First-principles data

Compound & Space group & Method & Result & measured \\
\hline
filled skutterudite ThRu4P12 & - & r²SCAN shifted to the HSE06 gap & coefficient of direct absorption for 589 nm light 13 per μm; η_max of an ideal 0.5 μm thick solar cell (direct transitions only) 2.6 % & - \\
monoclinic Rb3PrTb2Se6 & C2/m, #12 & r²SCAN+rVV10 & mean atomic volume 31.1 Å3/atom & - \\
orthorhombic Sc6Zn5In & Immm, #71 & r²SCAN & Drude plasma frequency 3.32 eV; rms Fermi velocity ⟨v_F²⟩^(1/2) 3.32 ×10⁵ m/s; ρ0λ product 16.1 ×10⁻¹⁶ Ω m²; lowest plasma frequency ωp 3.13 eV; largest intraband plasma frequency 3.47 eV; ρ0λ along the best axis 14.9 ×10⁻¹⁶ Ω m² & - \\
tetragonal Sr2Pd3AuAs4 & P-4m2, #115 & r²SCAN & Im ε_inter at ħω = 3 eV 5.6; Im ε_inter at ħω = 5 eV 7.0 & - \\
monoclinic C8H8BrNO2 & P2_1/c, #14 & r²SCAN+rVV10 & average C Bader charge 0.39 e; average H Bader charge 0.08 e; average O Bader charge -1.19 e; average N Bader charge -1.26 e; average Br Bader charge -0.07 e & - \\
orthorhombic V2RuIr5 & Pbam, #55 & r²SCAN & D(EF) 0.59 per eV per atom & - \\
Ba3HfRu2O9 & P63/mmc & r²SCAN & D(EF) 0.14 per eV per atom & - \\
monoclinic SrMgAu11 & C2/m, #12 & r²SCAN & Im ε_inter at ħω = 0.5 eV 76; Im ε_inter at ħω = 0.75 eV 53; Im ε_inter at ħω = 1 eV 47; Im ε_inter at ħω = 1.25 eV 37; Im ε_inter at ħω = 1.5 eV 25; Im ε_inter at ħω = 2 eV 12 & - \\
trigonal Ag2Hf(PO4)2 & P-3, #147 & r²SCAN & electric field gradient Vzz at Ag -9.54 ×10²¹ V/m²; EFG asymmetry parameter η at the Ag site 0.00; electric field gradient Vzz at Hf -3.90 ×10²¹ V/m²; EFG asymmetry parameter η at the Hf site 0.00; magnitude of the Hf quadrupole coupling constant 317 MHz; highest Hf NQR frequency 68.0 MHz & - \\
tetragonal GdAu2 & I4/mmm, #139 & r²SCAN & volume-specific absorption cross-section σ_abs/V of a small sphere in H₂O (400–700 nm) 18 μm²/μm³; volume-specific absorption cross-section σ_abs/V of a small sphere in H₂O (700–1350 nm) 6.7 μm²/μm³ & - \\
trigonal BiRhSbO6 & P-31c, #163 & r²SCAN & saturation magnetization 0.094 T; Fermi-level spin polarization -78 % & - \\
tetragonal Y2ScIn2 & P4/mbm, #127 & r²SCAN & electric field gradient Vzz at In -6.62 ×10²¹ V/m²; EFG asymmetry parameter η at the In site 0.54; magnitude of the In quadrupole coupling constant 123 MHz; highest In NQR frequency 20.1 MHz & - \\
tetragonal Hf2CrGe2 & P4/mbm, #127 & r²SCAN & N(EF) including spin-orbit coupling 0.62 per eV per atom & - \\
La2Pt4AgAs3 & P-4m2 & r²SCAN & bare intraband plasma frequency ħω_p 3.51 eV; minimum Drude plasma frequency over polarization directions 2.33 eV; lowest plasmon excitation energy 13.09 eV; solar absorptance of an opaque sample 50 %; visible light transmission (VLT) through a 10 nm film 28 %; width of the hyperbolic region 0.00 eV & - \\
tetragonal HfCuAu & I4mm, #107 & r²SCAN & mean Hf spin magnetic moment including the spin polarization it induces 0.30 Bohr magnetons & - \\
trigonal Na2Al2O(BO3)2 & P-31c, #163 & r²SCAN shifted to the HSE06 gap & refractive index in the long-wavelength limit 1.53; electronic part of the relative permittivity (εel) 2.34; refractive index at a wavelength of 589 nm 1.54; Δn (long-wavelength limit) 0.054; birefringence (λ = 589 nm) 0.056; Abbe coefficient 68 & - \\
monoclinic La2PtGa & P2_1/m, #11 & r²SCAN & lanthanum 5d occupation number per atom 2.1; EF-referenced center of mass of the occupied La 5d partial DOS -2.05 eV; lanthanum 4f occupation number per atom 0.2; EF-referenced center of mass of the occupied La 4f partial DOS -1.76 eV; platinum 5d occupation number per atom 8.9; EF-referenced center of mass of the occupied Pt 5d partial DOS -3.42 eV & - \\
tetragonal FeCo5In4 & P4/mmm, #123 & r²SCAN & D(EF) 0.42 per eV per atom & - \\
trigonal BiGaTeO6 & P312, #149 & r²SCAN & Bader volume averaged over Bi sites 17.9 Å3; Bader volume averaged over Ga sites 7.0 Å3; Bader volume averaged over Te sites 8.5 Å3; Bader volume averaged over O sites 13.7 Å3 & - \\
monoclinic SrPd9Pt3 & C2/m, #12 & r²SCAN & L* (CIELAB colour) 83; CIELAB red-green coordinate a* 1; CIELAB yellow-blue coordinate b* 2; C* (CIELAB color) 2 & - \\
C20H28MnNa2O26 & C2/m & r²SCAN + spin-orbit coupling & magnetic anisotropy energy density 0.0019 MJ/m³; magnetic anisotropy energy (MAE) 0.0084 meV per magnetic atom; spin magnetization 0.08 T & - \\
trigonal TlCuTcF6 & P312, #149 & r²SCAN & electric field gradient Vzz at Tl -5.45 ×10²¹ V/m²; EFG asymmetry parameter η at the Tl site 0.00; electric field gradient Vzz at Cu 2.81 ×10²¹ V/m²; EFG asymmetry parameter η at the Cu site 0.00; magnitude of the Cu quadrupole coupling constant 14.9 MHz; highest Cu NQR frequency 7.46 MHz & - \\
FeOF & Pmmn & HSE & largest absolute integrated magnetization in any Fe atomic sphere 4.02 Bohr magnetons; largest absolute integrated magnetization in any O atomic sphere 0.18 Bohr magnetons; largest absolute integrated magnetization in any F atomic sphere 0.15 Bohr magnetons & FeOF (tetragonal, P42/mnm): ordered moment 4.8 μB (for Fe, neutron diffraction) \\
hexagonal BaS & P6_3/mmc, #194 & r²SCAN+rVV10 & magnitude of the S quadrupole coupling constant 1.22 MHz; highest S NQR frequency 0.612 MHz & - \\